Calculated properties

[DD-RSH-CAM] CuAu-I GaAlAs2, Se-for-As substitution (Se(As)), chemically ordered alloy: distance from the Se atom to its nearest neighbour, Al (charge -1) = 2.44 Å, displacement of the Se atom from the lattice site (charge -1) = 0.08 Å